Calculated properties

amorphous Ta2O5 with a surface OH density of 4.7 nm⁻², surface Ta atom (bonded to 5 O, and to Cl of the adsorbate; 1.9 Å below the adsorbate-free surface's top heavy atom) beside reacted HCl (split into Cl (on Ta) and H (on O)), surface coverage 0.79 nm⁻² / r²SCAN+rVV10 (remark: one small patch, and a learned potential made the glass; the surface is metastable, as it has a lower form; other products may be lower) / shortest Ta-O bond distance 1.90 angstrom / d_max(Ta–O) 2.09 angstrom / interatomic distance of the Ta-Cl bond (substrate to adsorbate) 2.52 angstrom